Computed values

pristine TiN(100) against an amorphous SiO2 surface carrying 4.1 OH groups per nm², initial uptake of MoO2Br2 after the inhibitor aniline (100 Pa; a full layer wherever it stays), P_prec = 10 Pa / transition-state theory on r²SCAN+rVV10 (no better than guessing on published processes) (remark: this method missed its lab check on sticking probabilities; first steps on ideal surfaces, not a film's selectivity; one patch of a glass that a learned potential made; the limits are for a further step that takes 1 s or no time; the slab has a lower form; this approach missed its lab check on selectivity; uptake on TiN(100) is rough) / lower limit of log10 of the uptake rate on TiN(100) over that on SiO2 (250 °C): -8.5 / lower limit of log10 of the uptake rate on TiN(100) over that on SiO2 (400 °C): -6.6 / lower limit of log10 of the uptake rate on TiN(100) over that on SiO2 (550 °C): -5.3 / upper limit of log10 of the uptake rate on TiN(100) over that on SiO2 (250 °C): -6.0 / upper limit of log10 of the uptake rate on TiN(100) over that on SiO2 (400 °C): -4.6 / upper limit of log10 of the uptake rate on TiN(100) over that on SiO2 (550 °C): -3.8